At the r2SCAN level, V_Ti[0] in Ti₃Ge in Pm3̄n (cell size N_atoms = 32) shows a density of electronic states g(E) within roughly 0.4 eV on either side of the Fermi level of 1.259 states/eV per atom.

At the rVV10 level, Ta_Zr[0] in ZrTaSeTe₃ in P3m1 (cell size N_atoms = 24) shows a density of electronic states g(E) within roughly 0.4 eV on either side of the Fermi level of 0.532 states/eV per atom.

According to r²SCAN+rVV10, Au substituting for Pt in a sheet of PtPdTe3S (1 in 4) has a density of electronic states g(E) within roughly 0.4 eV on either side of the Fermi level of 0.433 states/eV per atom.

According to HSE06+D3(BJ), Se_Sb[0] (next to 1 S) in Sb₆S₂Se₂Te₅ in P1̄ (cell size N_atoms = 30) has a density of electronic states g(E) within roughly 0.4 eV on either side of the Fermi level of 0.121 states/eV per atom.

At the r²SCAN+SOC level, V_Sc[0] in Sc₂TaRh₉ in P4/mmm (cell size N_atoms = 48) shows a density of electronic states g(E) within roughly 0.4 eV on either side of the Fermi level of 0.859 states/eV per atom.

At the SG4 level, Ba2Zn7In in C222 shows a density of electronic states g(E) within roughly 0.4 eV on either side of the Fermi level of 0.618 states/eV per atom.

At the r2SCAN level, TiNb2Ge6 in C222 shows a density of electronic states g(E) within roughly 0.4 eV on either side of the Fermi level of 0.306 states/eV per atom, a G_VRH of 114.8 GPa, a Hill-averaged Young's modulus of 272.8 GPa, a ν_VRH of 0.188, a longitudinal acoustic velocity (polycrystalline average) of 6.226 km/s and a polycrystalline transverse sound velocity of 3.858 km/s.

At the PBEsol level, Ga_Al in Y₄AlS₃ in Cmmm (1 out of 4) shows a density of electronic states g(E) within roughly 0.4 eV on either side of the Fermi level of 0.377 states/eV per atom.

At the AM05 level, Hfᵢ[0] in Hf₃Fe₂In in P4/mmm (cell size N_atoms = 24) shows a density of electronic states g(E) within roughly 0.4 eV on either side of the Fermi level of 0.741 states/eV per atom.

According to MS1, Nb8Ta3AlMo4 in Pm-3m has a density of electronic states g(E) within roughly 0.4 eV on either side of the Fermi level of 0.894 states/eV per atom.

According to PBEsol, Sr_Ca (12-fold site) in Ca₃Cu in P4/mmm (1 out of 24) has a density of electronic states g(E) within roughly 0.4 eV on either side of the Fermi level of 0.927 states/eV per atom.

According to mTASK, a neutral In vacancy in PdCu2In in P4/mmm (32-atom cell) has a density of electronic states g(E) within roughly 0.4 eV on either side of the Fermi level of 0.298 states/eV per atom.